- Mg2SnSiN4 (space group I-4): PBEsol+D3 bulk modulus 146 GPa
- Sr2Ni4Si3 (space group I-4m2): PET-OMat-S (machine-learned potential) bulk modulus 86 GPa
- LiInGe (space group F-43m), on the lattice of LiInSn: PBEsol bulk modulus 19 GPa
- LuNi3Si2 (space group P6/mmm): MACE-MPA-0 (machine-learned potential) bulk modulus 161 GPa
- Lu5BiS4 (space group Immm): PBEsol bulk modulus 94 GPa
- Cs4RbKSb2 (space group P-6m2): PET-MAD-S 1.6 (machine-learned potential) bulk modulus 10 GPa
- Cu2NiSn3 (space group Cmmm): PET-OMat-S (machine-learned potential) bulk modulus 91 GPa
- Li3CuCl4 (space group R3m): PET-MAD-S 1.6+D3(BJ) (machine-learned potential) bulk modulus 33 GPa
- Zr3ZnN2 (space group P63/mmc): PET-MAD-S 1.6 (machine-learned potential) bulk modulus 153 GPa
- CrIr (space group P4/mmm), on the lattice of VIr: PBEsol bulk modulus 255 GPa
- Ta6WMo (space group I4/mmm): PBEsol bulk modulus 228 GPa
- PbAuF5 (space group P-1): PBEsol bulk modulus 11 GPa